Computed values

Compound  Symmetry  Case  Method  Average electron effective mass [m_e]
GeMg$_{2}$O$_{6}$Si  Cm, monoclinic  -  DFT-PBEsol  0.37
GeO$_{7}$SiY$_{2}$  Cm, monoclinic  +3% uniaxial strain along [001], other dimensions held  DFT (r2SCAN)  0.48
antifluorite K$_{2}$Se  -  +3% biaxial strain in the (001) plane  DFT (r2SCAN)  0.34
O$_{4}$SiZr  P$\bar{4}$m2, tetragonal  -  LAK  0.37